With MACE-MPA-0 (machine-learned potential), we obtain for Ga2PAs [Pmn21] (remark: without LO-TO splitting) a highest Γ-point phonon frequency of 343 cm⁻¹.

With PBE+D3(BJ), we obtain for trigonal Hf2Pt2SSe7 [P3m1, #156] (biaxial ε∥ = -0.75%, (0001) plane) a lattice strain Δd/d0 of the (0001) planes of 0.630 %.

With rVV10, we obtain for rhombohedral AsGa4InSb4 [R3m, #160] a calculated bandgap energy of 0.00 eV.

With PET-OMat-S (machine-learned potential), we obtain for Ta2NbAl6 [C222] a frequency of the lowest Γ-point optical mode (negative values denote imaginary frequencies) of -88.10 cm⁻¹.